We ran LDA on the Bi_S defect (next to 1 Mo and 2 Ti) in Mo2S3Se3Ti [Cm] (sublattice concentration 1/9) (remark: doubtful: it includes the strain energy of another functional's geometry) and found that its substitution energy E_sub is 2.3 eV.

We ran HSE06 on the F_O defect in calcium wolframate (CaWO4) [I41/amd] (sublattice concentration 1/24) and found that its substitution energy E_sub is 0.8 eV.

We ran PBEsol on Os substituting for Fe in SrRuFeO6 [P312] (1 in 6) (remark: doubtful) and found that its substitution energy E_sub is 0.4 eV.

When the (0001) surface of Pt2Au [P-3m1] (13.9 Å film) is calculated with HSE06 (remark: doubtful: it includes the strain energy of another functional's geometry), the γ_surf is 1.4 J/m².

We ran PBEsol on Ir2Si2Sr [I4/mmm] and found that its elastic tensor component C33 is 159.6 GPa, its elastic tensor component C44 is 93.96 GPa, its VRH Poisson's ratio is 0.203, its polycrystalline P-wave velocity is 5.009 km s⁻¹, its transverse sound velocity vt of the polycrystalline aggregate is 3.057 km s⁻¹ and its elastic Debye temperature θD is 387.9 K.

We ran r2SCAN+SOC on Pt substituting for Ru in L12 NbRu3 [Pm-3m] (1 in 24) and found that its density of electronic states g(E) within roughly 0.4 eV on either side of the Fermi level is 1.005 states/eV per atom.

We ran r²SCAN on Cs substituting for Ba (site 2 of 3) in Ba3LaTi4O12 [P4/mmm] (1 in 6) and found that its substitution energy E_sub is 3.6 eV.

When the F_O defect in Bi3OSe3 [P63/m] (sublattice concentration 1/4) is calculated with HSE06, the substitution energy E_sub is -0.2 eV.

We ran PBEsol on the neutral O_i defect in CoIrO6Pb [P312] (27-atom supercell) (remark: doubtful: the cells may be in different spin or electronic states, so their differences needn't come from the stated change) and found that its net spin magnetisation per cell is 1.089 μ_B.

When BaCu2P2(100) surface [P4/nmm] (6.3 Å thin film) is calculated with HSE06 (remark: doubtful: it includes the strain energy of another functional's geometry), the γ_surf is 0.7 J/m².

We ran PBEsol on a (10-10) surface slab of Al6FeGa2 (approximately 12 Å thick, indexed in the unit cell of the ordered structure) and found that its WF is 4.3 eV.

We ran vdW-DF3-opt2 on the neutral Hf_Al defect (next to 8 Al and 4 Hf) in Al5Cr2Hf [C2/m] (32-atom supercell) and found that its density of electronic states g(E) within roughly 0.4 eV on either side of the Fermi level is 0.685 states/eV per atom.

When the Hf_Sr defect in Ca2Cu2Sr [P4/mbm] (sublattice concentration 1/6) is calculated with N12 (remark: doubtful: it includes the strain energy of another functional's geometry), the substitution energy E_sub is 0.9 eV.

When Sb3Sc2Y(100) surface [I4/mmm] (6.3 Å thin film) is calculated with PBEsol (remark: doubtful), the density of electronic states g(E) within roughly 0.2 eV on either side of the Fermi level is 0.552 states/eV per atom.

When a (001) surface slab of Co2Ni2Pt (film thickness ca. 8 Å, Miller indices {110} referred to the underlying tetragonal lattice) is calculated with HISS (remark: doubtful: the run may have ended in a false, metastable or unconverged electronic or spin state), the density of electronic states g(E) within roughly 0.2 eV on either side of the Fermi level is 0.248 states/eV per atom, the spin polarization near EF is -14.27 % and the largest local magnetic moment (spin contribution) is 2.347 μ_B.

We ran r²SCAN on the neutral Al_Pt defect (5-fold site) in AlLaPt2Si [P4/nmm] (40-atom supercell) and found that its density of electronic states g(E) within roughly 0.4 eV on either side of the Fermi level is 0.567 states/eV per atom.